Zr₆NO₂ [Pnnm], neutral oxygen vacancy (V(O)), 36-atom host supercell by LDA → density of states within about 0.4 eV of the Fermi level 0.630 states/eV per atom
Sc₈C₃N [R3̄m], neutral hydrogen interstitial (Hᵢ), 48-atom host supercell by HSE06 → density of states within about 0.4 eV of the Fermi level 0.347 states/eV per atom
TaWS₄ [P6̄m2], vanadium-on-tungsten substitution, 1/4 substitution by vdW-DF-cx → density of states within about 0.4 eV of the Fermi level 0.463 states/eV per atom
PdNiGe [P4/nmm], aluminum-on-palladium substitution (Al(Pd)), 1/8 substitution by LDA → density of states within about 0.4 eV of the Fermi level 0.388 states/eV per atom